Computed values

With r2SCAN meta-GGA, we obtain for hexagonal Mn-Be compound Mn4Be3 in P6/mmm, no. 191 a formation energy per atom of -0.06 eV/atom.
With r²SCAN+U, we obtain for TiV3O6 in R3 a net magnetic moment μ of 0.00 μB per atom.